Calculations on a surface W atom (bonded to 10 W, and to Cl of the adsorbate; level with the adsorbate-free surface's top heavy atom; one of 2 alike) beside intact adsorbed ZrCl4 on adsorbate-free W (110) facet (coverage 0.88 × 10¹⁴ cm⁻²) with r2SCAN on r2SCAN+rVV10 geometries (remark: partly dissociated, with a bond stretched by over 18%) yield a Bader atomic charge q(W) in the electronic ground state of 0.11 e, a Bader charge on W in the core-hole state, including the charge of the hole of -0.46 e and a range (max − min) of W 4f7/2 shifts over like atoms in the initial-state approximation of 0.05 eV.